First-principles data

According to r2SCAN meta-GGA, the 121Sb Mössbauer spectrum of VSbS₂ in C2/c has a δIS (Sb, rel. to InSb) of -4.94 mm/s, an eQV_zz(Sb) of -11.54 mm/s, a Vzz(Sb) of 26.3 ×10²¹ V/m² and an EFG asymmetry parameter η at the Sb site of 0.07.
According to r2SCAN meta-GGA, the 121Sb Mössbauer spectrum of Hf4C2SbP in P-6m2 has a δIS (Sb, rel. to InSb) of 0.51 mm/s, an eQV_zz(Sb) of 8.61 mm/s, a Vzz(Sb) of -19.6 ×10²¹ V/m² and an EFG asymmetry parameter η at the Sb site of 0.00.
According to r²SCAN+rVV10, the 121Sb Mössbauer spectrum of GeSbSe in Pnna has a δIS (Sb, rel. to InSb) of -2.39 mm/s, an eQV_zz(Sb) of 8.52 mm/s, a Vzz(Sb) of -19.4 ×10²¹ V/m² and an EFG asymmetry parameter η at the Sb site of 0.24.
According to r²SCAN+rVV10, the 121Sb Mössbauer spectrum of LiEuSb in Pnma has a δIS (Sb, rel. to InSb) of 1.78 mm/s, an eQV_zz(Sb) of -2.03 mm/s, a Vzz(Sb) of 4.64 ×10²¹ V/m² and an EFG asymmetry parameter η at the Sb site of 0.52.